Calculated properties

A (001)-oriented surface of hafnium oxide (HfO₂) (P4₂/nmc) was studied in DFT (r2SCAN), where its surface energy equals 1.4 J/m².
post-perovskite NaIrO₃ was studied in DFT (r2SCAN), where its net moment equals 0.0 μB per atom.
Be₂SnSiN₄ (Pc) was studied in DFT (r2SCAN), where its shear modulus equals 131 GPa and its Young's modulus equals 323 GPa.
Within r2SCAN, harmonic, CoAl₃O₆ (cobalt aluminum oxide) (Pc) is found to have a lowest optical phonon at Γ (negative if imaginary) by r2SCAN of 213 cm⁻¹, a highest phonon at Γ without the LO shift by r2SCAN of 782 cm⁻¹, a lowest phonon among the waves that double the cell (negative if imaginary) by r2SCAN of 138 cm⁻¹, a most imaginary phonon (negative, or 0 if there is none) by r2SCAN of 0 cm⁻¹, a top of the phonon spectrum by r2SCAN of 844 cm⁻¹ and a mean phonon frequency by r2SCAN of 494 cm⁻¹.
A neutral S vacancy in TlBi3In7SbS18 (Pm) was studied in HSE06+D3, where its change of the net moment by a vacancy equals 0.00 μB.
Within DFT (r2SCAN), In₂Ge₂S₅ (Pna2₁) is found to have a density of 3.75 g/cm³, an energy above competing phases of 75 meV/atom and a cohesive energy of 3.52 eV/atom.
Yb₄ZrN₄ (ytterbium zirconium nitride) (C2/m) was studied in DFT (r2SCAN) (remark: the magnetic order is undecided), where its net moment equals 0.2 μB per atom.
Within DFT (r2SCAN), NdAcON (P4/mmm) (remark: 4f moments left out) is found to have a net moment of 0.0 μB per atom.
Within the study of a defect (r2SCAN+rVV10, against HSE06's band edges), interstitial H (Hᵢ) in Li₂ZnSnTe₄ (lithium zinc tin telluride) (I-4) is found to have a defect's formation energy in mid-gap, under the growth that favours it of 1.74 eV.
Within DFT (r2SCAN), NaCa₂CoN₃ (sodium calcium cobalt nitride) (Cmcm) is found to have a volume of 15 Å³ per atom.
Within DFT (r2SCAN), ZnBeS₂ (zinc beryllium sulfide) (I-42d) (remark: no self-trapped carrier was found) is found to have a hole self-trapping energy of 0.00 eV.
Within DFT (r2SCAN), Y₇CmSi₈O₂₈ (P1) is found to have a density of 4.48 g/cm³, an energy above competing phases of 8 meV/atom and a cohesive energy of 6.88 eV/atom.